{"formula": "Ge1 Ti2", "sg": "I4/mcm", "xc": "vdW-DF-cx", "remark": "doubtful: it includes the strain energy of another functional's geometry", "energy relative to the P-62m phase [meV per atom]": 60.10}